Calculated properties

rev-vdW-DF2 gives the reaction Mo(CH2CHCH2)Cp(CO)2* + O* → Mo(CH2CHCH2)Cp(CO)* + CO2* on Mo(321) precovered with 10.8 O per nm² (1.67 nm² cell) (remark: this method missed its lab check on clean surfaces' barriers; the barrier may be far too high, as the path may not begin at the reactant's lowest pose; the layer rearranges into a higher form than its reference, and a lower one may exist; the clean surface was searched harder than the layer; only an estimate, as no saddle converged; it binds differently on the clean surface; the clean surface's cell may differ in width) a transition-state destabilization relative to the clean surface, both energies referenced to the gas (positive = less stable) of 5.60 eV.